Computed values

CoNiAl2 (P4/mmm), (110) surface, 6.0 Å film / DFT (PBEsol) / specific surface energy: 2.08 J/m²
Th2Ga intermetallic (I4/mcm), (1 0 1)-oriented surface, film thickness 9.1 Å / DFT (r2SCAN) / specific surface energy: 1.26 J/m²
MgZnO2 (Pmn21), (100) surface, 8.2 Å film / DFT (PBEsol) / specific surface energy: 1.25 J/m²
indium gallium aluminum nitride In2GaAlN4 (P3m1), (11-20)-oriented surface, film thickness 6.7 Å / DFT (PBE) / specific surface energy: 1.25 J/m²
LaB6 (Pm-3m), (110) surface, 8.8 Å film / PET-MAD-S 1.6 (machine-learned potential) / specific surface energy: 2.75 J/m²
HgZnSeTe (11-20) (R3m), film thickness 4.2 Å / PET-OMAD-S (machine-learned potential) / specific surface energy: 0.14 J/m²
YSc4N5 (I4/m), (001) surface, 9.1 Å film / MACE-MPA-0 (machine-learned potential) / specific surface energy: 1.24 J/m²
Nb2As3P (0 1 0) (Cm), film thickness 6.7 Å / DFT (PBEsol) / specific surface energy: 1.82 J/m²
CaAg intermetallic (Cmcm), (0 0 1)-oriented surface, film thickness 13.7 Å / DFT (PBEsol) / specific surface energy: 0.77 J/m²
TiAgAl2 intermetallic (P4/mmm), (1 1 0)-oriented surface, film thickness 10.2 Å / DFT (PBEsol) / specific surface energy: 1.52 J/m²
NiAgIn intermetallic (P3m1), (11-20)-oriented surface, film thickness 6.6 Å / DFT-LDA (remark: doubtful: it includes the strain energy of another functional's geometry) / specific surface energy: 1.36 J/m²
NaSbTe2 (11-20) (P3m1), film thickness 10.4 Å / PET-OMAD-S (machine-learned potential) (remark: doubtful: the cells may differ in a second way, such as a distortion that only some of them made, so their differences needn't come from the stated change) / specific surface energy: 0.08 J/m²
sodium iridium oxide Na4IrO4 (I4/m), (0 0 1)-oriented surface, film thickness 9.5 Å / DFT (r2SCAN) (remark: doubtful: it includes the strain energy of another functional's geometry) / specific surface energy: 0.25 J/m²
GaAl2SbAs2 (11-20) (P3m1), film thickness 4.2 Å / PET-MAD-S 1.6 (machine-learned potential) / specific surface energy: 0.55 J/m²
RuIr intermetallic (C2/m), (1 0 0)-oriented surface, film thickness 13.2 Å / PET-MAD-S 1.6 (machine-learned potential) / specific surface energy: 2.48 J/m²
antifluorite potassium oxide (1 1 0), film thickness 9.0 Å / PBE+D3(BJ) (remark: doubtful: it includes the strain energy of another functional's geometry) / specific surface energy: 0.52 J/m²
tetragonal rutile vanadium dioxide (1 0 0), film thickness 6.8 Å / DFT (r2SCAN) (remark: doubtful: it includes the strain energy of another functional's geometry) / specific surface energy: 0.86 J/m²
indium gallium aluminum arsenide InGaAlAs3 (Cm), (0 1 0)-oriented surface, film thickness 8.2 Å / revPBE (remark: doubtful: it includes the strain energy of another functional's geometry) / specific surface energy: 0.47 J/m²
zirconium disilicide (1 1 0) (Fddd), film thickness 4.4 Å / DFT (PBE) / specific surface energy: 1.70 J/m²
AlB2-type hafnium diboride (11-20), film thickness 10.9 Å / DFT (PBEsol) / specific surface energy: 4.02 J/m²
chalcopyrite MgSiAs2 (I-42d), (110) surface, 12.6 Å film / DFT (r2SCAN) (remark: doubtful: it includes the strain energy of another functional's geometry) / specific surface energy: 0.75 J/m²
rock-salt NbC (Fm-3m), (001) surface, 9.0 Å film / DFT (r2SCAN) / specific surface energy: 1.52 J/m² [experimental value: NbC (Fm-3m): mean surface energy = 2.35 J/m²]
Fe3Si (Fm-3m), (110) surface, 5.9 Å film / DFT (PBE) (remark: doubtful: it includes the strain energy of another functional's geometry) / specific surface energy: 2.33 J/m²
MnP-type nickel monosilicide (0 0 1) (Pnma), film thickness 14.1 Å / SevenNet-l3i5 (machine-learned potential) / specific surface energy: 1.68 J/m²
rock-salt rubidium bromide (1 1 0), film thickness 14.9 Å / DFT-LDA (remark: doubtful: it includes the strain energy of another functional's geometry) / specific surface energy: 0.26 J/m²
TaSiC2 (10-10) (P63mc), film thickness 5.6 Å / MACE-MPA-0 (machine-learned potential) / specific surface energy: 1.49 J/m²
PbCdSTe (11-20) (R3m), film thickness 4.3 Å / DFT (PBE) / specific surface energy: 0.08 J/m²
gadolinium silver sulfide GdAgS2 (R3m), (11-20)-oriented surface, film thickness 8.8 Å / DFT (PBE) / specific surface energy: 0.42 J/m²
silver tungsten oxide Ag4WO4 (I4/mmm), (0 0 1)-oriented surface, film thickness 9.7 Å / DFT (PBE) (remark: doubtful: it includes the strain energy of another functional's geometry) / specific surface energy: 0.07 J/m²
Ga2Al3NP4 (0 1 0) (Cm), film thickness 3.7 Å / DFT (PBE) (remark: doubtful: it includes the strain energy of another functional's geometry) / specific surface energy: 0.61 J/m²
TiFe intermetallic (Pm-3m), (1 1 0)-oriented surface, film thickness 8.2 Å / r2SCAN+rVV10 (remark: doubtful: it includes the strain energy of another functional's geometry) / specific surface energy: 3.22 J/m²
Ag2BrI (11-20) (R3m), film thickness 8.9 Å / PET-MAD-S 1.6+D3(BJ) (machine-learned potential) / specific surface energy: 0.17 J/m²